{"compound": "gas-phase reaction Al(MeCp)I2 → AlHI2 + cyclo[C(CH2)CHCHCHCH]", "method": "RPBE//PBE0-D3(BJ)", "remark": "not checked against measurements", "reaction enthalpy at 298 K [kJ/mol]": 145.7}
{"compound": "gas-phase reaction Ni(Me-amd)2 → NiH(Me-amd) + CH3NC(CH3)NCH2", "system": "Me-amd: N,N'-dimethylacetamidinate", "method": "optB88-vdW//PBE0-D3(BJ)", "remark": "not checked against measurements; a ground state's spin is unsure", "reaction enthalpy at 298 K [kJ/mol]": 303.1}
{"compound": "gas-phase abstraction from AlH(CH3)2 by atomic hydrogen to form Al(CH3)2 and H2", "method": "CCSD(T)//ωB97X-D3(BJ)", "reaction enthalpy at 298 K [kJ/mol]": -77.1}
{"compound": "the gas-phase reaction MoF4 + SiH4 → MoHF3 + SiH3F", "method": "PBE0-D3(BJ)", "remark": "not checked against measurements", "reaction enthalpy at 298 K [kJ/mol]": -40.0, "reaction entropy at 298 K and 1 bar [J/(mol K)]": 12}
{"compound": "the gas-phase reaction Al(C2H5)2(CH3) → Al(C2H5)(CH3) + C2H5", "method": "r2SCAN+rVV10//PBE0-D3(BJ)", "remark": "not checked against measurements", "reaction enthalpy at 298 K [kJ/mol]": 291.5}
{"compound": "gas-phase ligand exchange Cu(acac)2 + SiH3N(CH3)2 → Cu(N(CH3)2)(acac) + SiH3OC(CH3)(CHC(CH3)(O))", "system": "acac: acetylacetonate", "method": "PBE0-D3(BJ)//ωB97X-D3(BJ)", "remark": "not checked against measurements", "reaction enthalpy at 298 K [kJ/mol]": 93.1}
{"compound": "the gas-phase reaction CH3NNH → CH3 + NHN", "method": "PBE0-D3(BJ)", "reaction enthalpy at 298 K [kJ/mol]": 211.6, "reaction entropy at 298 K and 1 bar [J/(mol K)]": 161}
{"compound": "TaBr5 + Zn(C2H5)2 → Ta(C2H5)Br4 + Zn(C2H5)Br (gas-phase ligand exchange)", "method": "PW6B95-D3(BJ)//ωB97X-D3(BJ)", "remark": "not checked against measurements", "reaction enthalpy at 298 K [kJ/mol]": -55.8}
{"compound": "abstraction reaction SiCl4 + CH3 → SiCl3 + CH3Cl in the gas phase", "method": "r2SCAN-D4//ωB97X-D3(BJ)", "reaction enthalpy at 298 K [kJ/mol]": 108.2}
{"compound": "gas-phase silylation reaction Al(CH3)3 + SiHCl3 → Al(SiCl3)(CH3)2 + CH4", "method": "CCSD(T)//ωB97X-D3(BJ)", "remark": "not checked against measurements", "reaction enthalpy at 298 K [kJ/mol]": -14.2}
{"compound": "the gas-phase protolysis Al(CH3)3 + CH3OH → Al(CH3O)(CH3)2 + CH4", "method": "CCSD(T)//ωB97X-D3(BJ)", "reaction enthalpy at 298 K [kJ/mol]": -147.7}
{"compound": "the gas-phase reaction InI3 + H2S → InI2(SH) + HI", "method": "ωB97M-V//PBE0-D3(BJ)", "remark": "not checked against measurements", "reaction enthalpy at 298 K [kJ/mol]": 50.1, "Gibbs energy of reaction at 298 K and 1 bar [kJ/mol]": 47, "Gibbs energy of reaction at 500 K and 1 bar [kJ/mol]": 44, "Gibbs energy of reaction at 700 K and 1 bar [kJ/mol]": 41}
{"compound": "gas-phase reaction Si(NMe2)3(O2CH) → SiH(NMe2)3 + CO2", "method": "r2SCAN-D4//PBE0-D3(BJ)", "remark": "not checked against measurements", "reaction enthalpy at 298 K [kJ/mol]": 87.7}
{"compound": "ligand-exchange reaction Rh(CH2CHCH2)3(g) + SiH3N(CH3)2(g) → Rh(CH2CHCH2)2(N(CH3)2)(g) + SiH3CH2CHCH2(g)", "method": "ωB97M-V//ωB97X-D3(BJ)", "remark": "not checked against measurements", "reaction enthalpy at 298 K [kJ/mol]": 130.4, "Gibbs energy of reaction at 100 °C and 1 bar [kJ/mol]": 123.3, "Gibbs energy of reaction at 200 °C and 1 bar [kJ/mol]": 121.9, "Gibbs energy of reaction at 300 °C and 1 bar [kJ/mol]": 120.5, "Gibbs energy of reaction at 400 °C and 1 bar [kJ/mol]": 119.3}
{"compound": "gas-phase reaction Mo(OEt)6 → Mo(OH)(OEt)5 + C2H4", "method": "PBE0-D3(BJ)", "remark": "not checked against measurements", "reaction enthalpy at 298 K [kJ/mol]": 85.1, "reaction entropy at 298 K and 1 bar [J/(mol K)]": 180}
{"compound": "the gas-phase ligand exchange SiBr4 + AlH(CH3)2 → SiHBr3 + Al(CH3)2Br", "method": "PW6B95-D3(BJ)//ωB97X-D3(BJ)", "remark": "not checked against measurements", "reaction enthalpy at 298 K [kJ/mol]": -91.2}
{"compound": "gas-phase reaction NHNH → H2 + N2", "method": "ωB97M-V//PBE0-D3(BJ)", "remark": "not checked against measurements", "reaction enthalpy at 298 K [kJ/mol]": -189.1}
{"compound": "gas-phase protolysis Cu(Me-amd) + HCl → CuCl + HMe-amd", "system": "HMe-amd: N,N'-dimethylacetamidine, Me-amd: N,N'-dimethylacetamidinate", "method": "CCSD(T)//ωB97X-D3(BJ)", "remark": "the same calculation in ωB97M-V missed its lab check on transition metals' reaction enthalpies", "reaction enthalpy at 298 K [kJ/mol]": -59.8}
{"compound": "gas-phase reaction Zr(NMe2)3(NiPr2) → Zr(NHiPr)(NMe2)3 + propene", "method": "PBE0-D3(BJ)", "remark": "not checked against measurements", "reaction enthalpy at 298 K [kJ/mol]": 82.7, "reaction entropy at 298 K and 1 bar [J/(mol K)]": 198}
{"compound": "gas-phase reaction Te(SiMe3)2 + H2O → Te(SiMe3)(OH) + SiHMe3", "method": "PBE0-D3(BJ)", "remark": "not checked against measurements", "reaction enthalpy at 298 K [kJ/mol]": 149.8, "reaction entropy at 298 K and 1 bar [J/(mol K)]": 37}
{"compound": "gas-phase reaction MoOBr2 → MoBr2 + O", "method": "optB88-vdW//PBE0-D3(BJ)", "remark": "not checked against measurements", "reaction enthalpy at 298 K [kJ/mol]": 709.9}
{"compound": "gas-phase reaction AlH2Ph → AlH + C6H6", "method": "PBE0-D3(BJ)", "remark": "not checked against measurements", "reaction enthalpy at 298 K [kJ/mol]": 126.7, "reaction entropy at 298 K and 1 bar [J/(mol K)]": 118}
{"compound": "gas-phase reaction MoO2Br2 + cyclo[OSiH2OSiH2OSiH2OSiH2] → MoO2(OSiH2OSiH2OSiH2OSiH2Br)Br", "system": "second reactant: a molecular model of a siloxane ring of four Si; surface modeled: silica", "method": "PBE0-D3(BJ)//ωB97X-D3(BJ)", "remark": "not checked against measurements", "reaction enthalpy at 298 K [kJ/mol]": 3.5}
{"compound": "gas-phase reaction Mg(dmap)2 + H2O → Mg(OH)(dmap) + Hdmap", "system": "dmap: 1-dimethylamino-2-propoxo", "method": "CCSD(T)//PBE0-D3(BJ)", "remark": "not checked against measurements", "reaction enthalpy at 298 K [kJ/mol]": 74.5}